DFT results

According to PBEsol (partly with r²SCAN force constants) + T-matrix and Boltzmann transport, W on C's site in 4H-SiC [P63mc] (4H polytype, hexagonal (h) C site, charge +3, 1 unpaired electron, W relaxed off the site, like an interstitial beside a vacancy, no free-carrier scattering, 1e20 defects/cm³) (remark: the same calculation in r2SCAN missed its lab check on dopants that give free carriers; the defect's scattering is probably a little low; leaves out scattering by the defect's spin or reorientation; from a small supercell, whose images affect the defect strongly) has an average rate of phonon scattering by defects at 2 THz of 15 ns⁻¹, an average rate of phonon scattering by defects at 3 THz of 66 ns⁻¹, an average rate of phonon scattering by defects at 4 THz of 300 ns⁻¹, an average rate of phonon scattering by defects at 6 THz of 250 ns⁻¹, an average rate of phonon scattering by defects at 8 THz of 220 ns⁻¹ and an average rate of phonon scattering by defects at 12 THz of 220 ns⁻¹.